First-principles data

crystal & symmetry & case & method & remark & result & experiment \\
\hline
Al4CO4 & Cmc21 & Re substituting for Al (site 3 of 3), 1 in 16 & r2SCAN & - & net spin moment of the cell 2 μB & - \\
AlBaPdZn(11-20) & R3m & thickness t = 8.7 Å & TASK & - & computed band gap 0.0 eV & - \\
D0a Cu3Ti & - & - & r2SCAN & - & volume 13 Å³ per atom & - \\
AsLaPt(110) & I41md & thickness t = 5.9 Å & HSE06 & - & computed smallest direct gap 0.745 eV & - \\
CoMoTi2 & Fm-3m & Hf_Ti, substitution level 1/16 & r²SCAN+SOC & - & density of states within about 0.4 eV of the Fermi level 0.886 states/eV per atom & - \\
TaCoAl5 & P4/mmm & Ir substituting for Co, 1 in 4 & LDA & doubtful: it includes the strain energy of another functional's geometry & substitution energy -0.5 eV & - \\
KLiO(001) & Cmce & thickness t = 9.6 Å & PBEsol & - & ionization energy 4.1 eV & - \\
Cl6HgIr & C2 & sheet, 1 ML & BEEF-vdW & - & computed band gap 0.0 eV & - \\
LaRu2SiAs & I4mm & neutral Ru vacancy, 25-atom cell & HSE06 & - & density of states within about 0.4 eV of the Fermi level 0.361 states/eV per atom & - \\
Ti4CuGa5 & P4/m & - & MS0 & doubtful: it includes the strain energy of another functional's geometry & formation energy -0.5 eV per atom & - \\
CdPb2Se3 & P-3m1 & neutral Cd_i, 24-atom supercell & mTASK & - & computed widest gap near the Fermi level 0.412 eV; computed gap between filled and empty levels 0.412 eV & - \\
B20 AlPt & P213 & vanadium dopant on a Pt site, substitution level 1/16 & HSE06 & doubtful: it includes the strain energy of another functional's geometry & substitution energy 1.7 eV & - \\
HfSbY & P4/nmm & neutral H_i, 24-atom supercell & MS-B86bl & - & density of states within about 0.4 eV of the Fermi level 0.708 states/eV per atom & - \\
HfN2Sc & P63/mmc & C_N, substitution level 1/16 & r2SCAN & - & substitution energy 2.0 eV & - \\
C2SiZr & P3m1 & N_C (site 4 of 8), 4.17% N-doped & PBEsol & doubtful & net spin moment of the cell 0.363 μB; largest spin moment on one atom 0.024 μB & - \\
γ-CuTi-type AgTi & - & Co_Ag, substitution level 1/16 & r2SCAN & - & density of states within about 0.4 eV of the Fermi level 0.529 states/eV per atom & - \\
BiSb2ScSe6 & - & neutral V_Se (site 6 of 6) in a sheet, 20-atom supercell & HSE06 & doubtful & electron affinity 4.2 eV & - \\
Mo3Ta2Ti & P4/mmm & - & EAM (force field) & - & lowest optical phonon at the zone centre (negative if imaginary) 83.51 cm⁻¹ & - \\
BiMgO3(11-20) & R-3 & thickness t = 5.6 Å & HSE06 & - & computed smallest direct gap 3.053 eV & - \\
N2SiSnTi4 & P-6m2 & Cl_N, substitution level 1/8 & HSE06 & - & substitution energy 4.5 eV & - \\
As7In8Sb & R3 & neutral As_In (site 2 of 4), 32-atom supercell, referenced to the pure elements & r2SCAN & - & formation energy 1.0 eV & - \\
GaNi2Sc4Zn(10-10) & R-3m & thickness t = 5.3 Å & r2SCAN & - & mean distance to the nearest neighbour 2.601 Å; distance between the film's outermost nuclei 4.255 Å; shortest distance between two atoms 2.461 Å & - \\
keatite (O2Si) & P43212 & Ir_Si (site 1 of 2), substitution level 1/12 & HSE06 & doubtful: two programs disagree under PBEsol & lattice constant c 9.083 Å & - \\
Fe5Ga2Si & I4/mmm & Hg_Ga, 25% Hg-doped & PBEsol & - & density of states within about 0.4 eV of the Fermi level 1.069 states/eV per atom; spin polarisation near the Fermi level -28.56 %; net spin moment of the cell 15.35 μB; largest spin moment on one atom 2.443 μB & - \\
NbRu2Ta2W & Cmmm & - & rMS-RPBEl & - & density of states within about 0.4 eV of the Fermi level 0.733 states/eV per atom & - \\
AlTi2W & P4/mmm & - & MS-PBEl & - & density of states within about 0.4 eV of the Fermi level 0.633 states/eV per atom & - \\
MgHf2Ir3 & P4/mmm & (110) surface, 4.4 Å film & r2SCAN & - & work function 4.2 eV & - \\
Co2CuNi & I-4m2 & - & PBEsol+DMFT & - & largest lasting moment of a d shell in the paramagnet 1.315 μB; largest instantaneous moment of a d shell 1.750 μB & - \\
FeNiTi4(010) & Cmmm & thickness t = 14.3 Å & r²SCAN+rVV10 & doubtful & magnetic moment 0.3 μB per atom & - \\
S8Sn3Ta & C2/m & sheet, 2 layers thick & rVV10 & - & work function 5.8 eV & - \\
CdSeTeZn & Pmn21 & - & r²SCAN+rVV10 & - & computed widest gap near the Fermi level 0.829 eV; computed gap between filled and empty levels 0.829 eV & - \\
O4SiZn2 & I-42d & Ge_Zn, substitution level 1/8 & DD-RSH-CAM & - & computed widest gap near the Fermi level 4.634 eV; computed gap between filled and empty levels 4.634 eV & undoped O4SiZn2 (willemite, R-3): band gap 5.4 eV \\